DFT results

formula & system & functional & remark & result \\
\hline
hydroxylated monoclinic HfO2(-111), with 2.3 terminal OH and 2.3 bridging OH per nm² & band of the scissor of CH2 bonded to C and Zn (one mode per cell) at the reacting site after the step O-H* + ZnEt2 → O-ZnEt* + C2H6, 1.3 nm² cell & PBEsol & not checked against measurements; the product may have lower forms & infrared intensity I$_⊥$ (per cell, field perpendicular to the surface plane) 1.9 km/mol \\
bare Ru(0001) surface & band of the skeletal bend at CH bonded to two C and Co (mixed with the antisymmetric Co-C stretch of CH bonded to two C and Co; 2 modes per cell) at the reacting site after the step CoCp(CO)2 → Co(C5H5)(CO)* + CO*, lateral cell size 1.0 nm² & rev-vdW-DF2 & not checked against measurements; the product may have lower forms & infrared intensity I$_⊥$ (per cell, field perpendicular to the surface plane) 0.8 km/mol \\
α-cristobalite SiO$_2$(101) slab bearing 4.9 single silanols (≡Si-OH) per square nanometer of surface & band of the O-H stretch of weakly hydrogen-bonded OH bonded to Si (the higher in wavenumber of 2 such; 2 modes per cell) at the reacting site before the step O-SiMe3* + Si2Cl6 → O-Si(SiCl3)Cl2* + SiMe3Cl (earlier: SiMe3(NMe2) binds at O-H and loses NMe2 as HNMe2; SiCl3 = trichlorosilyl), lateral cell size 1.6 nm² & PBEsol & not checked against measurements; rough, from few k-points & IR intensity per cell summed over both in-plane directions 890 km/mol \\
amorphous InGaZnO$_4$ surface model (OH coverage = 6.9 nm⁻²) & band of the bend of OH bonded to In and Zn (the higher in wavenumber of 2 such; one mode per cell) at the reacting site before the step O-H* + AlMe3 → O-AlMe2* + CH4, lateral cell size 1.2 nm² & rev-vdW-DF2 & not checked against measurements; one small patch, and a learned potential made the glass & infrared intensity I$_⊥$ (per cell, field perpendicular to the surface plane) 1.5 km/mol \\